Simulation summary

## gaseous SbH2(OSiMe3)⁺, doublet, in loosely held pieces, cation of: dihydrido(trimethylsiloxo)antimony
ωB97X-D3(BJ) results
net Hirshfeld charge on the Sb atom: 0.79 e
integrated spin density on the Sb atom (Hirshfeld partitioning): 0.86